Computed values

When a surface Si atom (bonded to 4 Ni and Si, and to O of the adsorbate; 0.1 Å above the adsorbate-free surface's top heavy atom) beside intact adsorbed HCOOH on bare NiSi(010), in the setting Pnma, whose b is the shortest axis (coverage 0.89 per nm²) is calculated with r2SCAN+rVV10 (remark: the thin slab distorts; the surface is metastable, as it has a lower form), the min. Si-Ni bond distance is 2.28 Å, the length of the longest silicon–nickel bond is 2.41 Å, the bond distance R(Si–Si) is 2.48 Å and the substrate–adsorbate bond distance d(Si–O) is 1.69 Å.